Computed values

With HSE06, we obtain for the ordered In0.25Al0.75Sb(11-20) surface in R3m (11.1 Å slab) an E_surf of 0.55 J/m^2. Calculations on the Ag2CuSnSe4(100) surface in I-42m (5.7 Å slab) with LDA (remark: doubtful: it includes the strain energy of another functional's geometry) yield an E_surf of 0.69 J/m^2. With HSE12s, we obtain for the (11-20) surface of Mo2Ru3Ni in P3m1 (8.1 Å film) (remark: doubtful: it includes the strain energy of another functional's geometry) an E_surf of 2.84 J/m^2. With PET-OMat-S (machine-learned potential), we obtain for the MgZrSb2(10-10) surface in P-3m1 (10.6 Å slab) an E_surf of 0.68 J/m^2. With r2SCAN, we obtain for the KF(110) surface in Pm-3m (11.2 Å slab) an E_surf of 0.38 J/m^2. With PET-MAD-S 1.6 (machine-learned potential), we obtain for the Hf6PtSe2(10-10) surface in P-62m (6.4 Å slab) an E_surf of 1.25 J/m^2. Calculations on the Ta5W4Ru(110) surface in P4/mmm (4.5 Å slab) with SevenNet-0 (machine-learned potential) yield an E_surf of 2.48 J/m^2. With rev-vdW-DF2, we obtain for the ordered ScTe0.5Se0.5(11-20) surface in P-6m2 (9.7 Å slab) (remark: doubtful: it includes the strain energy of another functional's geometry) an E_surf of 0.94 J/m^2. With PET-MAD-S 1.6+D3(BJ) (machine-learned potential), we obtain for the HgTl4S2(100) surface in P-1 (15.5 Å slab) an E_surf of 0.30 J/m^2. Calculations on the LiBaP(11-20) surface in P-6m2 (13.1 Å slab) with MACE-MPA-0 (machine-learned potential) yield an E_surf of 0.67 J/m^2. With PET-OMat-S (machine-learned potential), we obtain for the ScRuPtSn(100) surface in I-4m2 (8.6 Å slab) an E_surf of 1.41 J/m^2. Calculations on the Sc5PtIn4(110) surface in P4/mmm (9.2 Å slab) with PBEsol yield an E_surf of 1.12 J/m^2. Calculations on the Li2CaAg2P2(10-11) surface in R-3m (10.9 Å slab) with r2SCAN+D4+SOC yield an E_surf of 1.13 J/m^2. With r2SCAN+SOC, we obtain for the ordered In0.5Al0.5Sb(100) surface in P-4m2 (20.2 Å slab) (remark: doubtful: it includes the strain energy of another functional's geometry) an E_surf of 0.53 J/m^2. With HSE06, we obtain for the Rb3TaSe2Po2(110) surface in Fmm2 (21.2 Å slab) an E_surf of 0.14 J/m^2. With HSE06, we obtain for the (100) surface of In2AlSb3 in Pmmn (7.5 Å film) (remark: doubtful: it includes the strain energy of another functional's geometry) an E_surf of 0.46 J/m^2. Calculations on the TiTaMoCo(110) surface in F-43m (6.5 Å slab) with SevenNet-0 (machine-learned potential) yield an E_surf of 2.35 J/m^2. With LDA, we obtain for the MgSe2(010) surface in C2/m (8.9 Å slab) an E_surf of 0.61 J/m^2. Calculations on the Ca2Bi3(110) surface in C2/m (12.0 Å slab) with r2SCAN+SOC (remark: doubtful: it includes the strain energy of another functional's geometry) yield an E_surf of 0.40 J/m^2. With HSE12, we obtain for the ordered Mg0.5Cd0.5S0.75Te0.25(11-20) surface in R3m (10.5 Å slab) (remark: doubtful: it includes the strain energy of another functional's geometry) an E_surf of 0.37 J/m^2. With PET-OMat-S (machine-learned potential), we obtain for the (10-10) surface of CoPd in P-3m1 (4.6 Å film) an E_surf of 1.68 J/m^2. With HSE06, we obtain for the LiAuH2(11-20) surface in R-3m (4.7 Å slab) an E_surf of 0.30 J/m^2. With r2SCAN+rVV10, we obtain for the KBiSSe(11-20) surface in R3m (6.2 Å slab) an E_surf of 0.62 J/m^2. Calculations on the SrAu2Zn2(100) surface in P4/nmm (4.5 Å slab) with LDA (remark: doubtful: it includes the strain energy of another functional's geometry) yield an E_surf of 1.19 J/m^2. Calculations on the (10-10) surface of Cu2Al in P-3m1 (7.1 Å film) with PBEsol (remark: doubtful: the cells may differ in a second way, such as a distortion that only some of them made, so their differences needn't come from the stated change) yield an E_surf of 1.59 J/m^2. With optB86b-vdW, we obtain for the ordered In0.5Al0.5As0.5Sb0.5(110) surface in Pmn21 (11.2 Å slab) (remark: doubtful: it includes the strain energy of another functional's geometry) an E_surf of 0.59 J/m^2. With HSE06, we obtain for the Ir3Ni(11-20) surface in P-6m2 (8.1 Å slab) (remark: doubtful: it includes the strain energy of another functional's geometry) an E_surf of 2.84 J/m^2. Calculations on the Hf3Zn2In(110) surface in P4/mmm (8.5 Å slab) with r2SCAN yield an E_surf of 1.65 J/m^2. Calculations on the Pt2SnBi(100) surface in Pmmn (8.4 Å slab) with PBEsol yield an E_surf of 1.00 J/m^2. With PBEsol, we obtain for the (010) surface of Sn2Se3 in Pnma (6.0 Å film) an E_surf of 0.44 J/m^2. Calculations on the RhPt2Ga2(11-20) surface in P-3m1 (8.2 Å slab) with HSE12 (remark: doubtful: it includes the strain energy of another functional's geometry) yield an E_surf of 1.66 J/m^2. Calculations on the Mg3Y3AgZn2(10-10) surface in P-62m (6.5 Å slab) with OFR2 (remark: doubtful: it includes the strain energy of another functional's geometry) yield an E_surf of 1.28 J/m^2.